We ran PBEsol on r2SCAN geometries on the recoil ejection of SiBr from the surface of H/Si(111) (initially one H atop each surface Si) with 2.6 × 10¹⁴ cm⁻² of the H replaced by Br (surface-normal impulse toward the vacuum on all of SiBr, linked to the slab by 3 Si–Si bonds, its Si located 2.25 Å below the uppermost atom, 1.15 nm² cell at 0 K) (remark: the same calculation in r2SCAN missed its lab check on differences between elements' cohesive energies) and found that its frozen-atom removal energy (to take neutral SiBr far away with every atom frozen) is 6.13 eV.